Simulation summary

| compound | symmetry | method | result |
|---|---|---|---|
| AuIr3Sb4Sr2 | P-4m2, tetragonal | r2SCAN meta-GGA | ⟨V_Bader⟩(Sr) 18.8 Å^3; ⟨V_Bader⟩(Ir) 25.7 Å^3; ⟨V_Bader⟩(Au) 24.1 Å^3; ⟨V_Bader⟩(Sb) 22.7 Å^3 |
| CuPdRhS4 | Imma, orthorhombic | r2SCAN meta-GGA | ⟨V_Bader⟩(Cu) 14.1 Å^3; ⟨V_Bader⟩(Pd) 13.8 Å^3; ⟨V_Bader⟩(Rh) 13.6 Å^3; ⟨V_Bader⟩(S) 19.7 Å^3 |